Simulation summary

With SG4, we obtain for the (110) facet of Ta5W4Pt (space group P4/mmm) (6.9 Å thick) a work function Φ of 4.73 eV.

With r2SCAN+rVV10, we obtain for a sheet of ZrVTe4 (space group P2/m) (1 layer) a work function Φ of 5.23 eV.

Calculations on the (010) facet of La2YRhPd2Sn3 (space group Amm2) (13.1 Å thick) with BEEF-vdW yield a work function Φ of 2.95 eV.

With DFT-LDA, we obtain for the (001) facet of CaAs2 (space group Pnma) (5.2 Å thick) (remark: doubtful) a work function Φ of 3.73 eV.

With DFT (r2SCAN), we obtain for the (001) facet of Pd8CuSi2 (space group Immm) (11.4 Å thick) a work function Φ of 5.04 eV.

Calculations on the (110) facet of Y2CuGa (space group P4/mmm) (12.1 Å thick) with DFT-LDA yield a work function Φ of 3.64 eV.

With DFT (PBEsol), we obtain for the (110) surface of TiNb2Mo3 (space group P4/mmm) (9.0 Å film) a work function Φ of 4.56 eV.

Calculations on an atomically thin sheet of ScIBr (space group P21/m) (3-layer) with HSE06+D3(BJ) yield a work function Φ of 3.16 eV.

Calculations on the (101) facet of Zr2TiZn3 (space group P4/mmm) (9.2 Å thick) with hybrid DFT (HSE06) yield a work function Φ of 3.76 eV.

Calculations on the (100) facet of InAl8 (space group I4/mmm) (8.8 Å thick) with DFT-LDA yield a work function Φ of 3.96 eV.

Calculations on a neutral P-on-S antisite in a sheet of YZnPS (32-atom cell) with DFT (PBEsol) (remark: doubtful) yield a work function Φ of 6.36 eV.

Calculations on an atomically thin sheet of 1T-tantalum(IV) telluride (space group P-3m1) (4-layer) with N12 yield a work function Φ of 4.11 eV.

Calculations on the (10-10) facet of La3CSb (space group P63/mmc) (12.1 Å thick) with DFT (r2SCAN) yield a work function Φ of 2.99 eV.

Calculations on the (100) facet of Au4InSnSb2 (space group I4/mmm) (14.1 Å thick) with hybrid DFT (HSE06) yield a work function Φ of 4.46 eV.

With hybrid DFT (HSE06), we obtain for a slab cut parallel to the (010) plane of PtCoGe (~9 Å thick, indexed on the ordered crystal's axes, outermost Co replaced by Ir) a work function Φ of 5.06 eV.

With DFT (PBEsol), we obtain for the (11-20) facet of TiWN2 (space group P3m1) (4.6 Å thick) a work function Φ of 3.69 eV.

Calculations on the (010) surface of TiAu9 (space group C2/m) (8.0 Å film) with HSEsol yield a work function Φ of 4.97 eV.

Calculations on a (110) film of Zr5In3 (about 8 Å thick ({101} on the underlying tetragonal axes)) with HSE12 yield a work function Φ of 4.21 eV.

With hybrid DFT (HSE06), we obtain for the (10-10) facet of Sc3Rh2PdGa3 (space group P-62m) (18.6 Å thick) a work function Φ of 3.85 eV.

With GAM, we obtain for the (110) facet of Ni2AgCu5 (space group Pmm2) (4.2 Å thick) a work function Φ of 4.64 eV.

Calculations on a slab cut parallel to the (001) plane of CmAs (approx. 12 Å thick, with Y on the outermost Cm sites) with TM yield a work function Φ of 3.96 eV.

With hybrid DFT (HSE06), we obtain for the (010) facet of VWAsP (space group Pmn21) (11.4 Å thick) a work function Φ of 4.82 eV.

With hybrid DFT (HSE06), we obtain for the (110) surface of HfTiCu (space group P4/nmm) (10.8 Å film) a work function Φ of 3.92 eV.

With DFT (r2SCAN), we obtain for the (001) surface of AuO (space group C2/c) (10.2 Å film) a work function Φ of 5.93 eV.

With HSEsol, we obtain for the (11-20) facet of YScAsTe (space group R3m) (6.0 Å thick) a work function Φ of 3.44 eV.

With DFT (PBEsol), we obtain for a neutral Sb vacancy defect (next to 1 Se and 5 Te) in a sheet of Sb6SeTe8 (30 atoms per supercell) a work function Φ of 4.45 eV.

With DFT (r2SCAN), we obtain for the (110) surface of V3SiC (space group Cmcm) (8.6 Å film) a work function Φ of 3.71 eV.

Calculations on the (001) facet of ZrCoSi (space group Pnma) (14.1 Å thick) with DFT (r2SCAN) yield a work function Φ of 3.35 eV.

Calculations on the (100) surface of YScSb (space group P4/nmm) (10.7 Å film) with r2SCAN+SOC yield a work function Φ of 3.55 eV.

With r2SCAN+D3(BJ), we obtain for a (001) film of Se (about 11 Å thick, with S for the outermost Se) a work function Φ of 4.84 eV.

With WC, we obtain for the (110) facet of IrRh3 (space group Pmmm) (10.9 Å thick) a work function Φ of 5.39 eV.

Calculations on the (110) surface of FeSi (space group Pm-3m) (5.8 Å film) with DFT-LDA yield a work function Φ of 5.22 eV.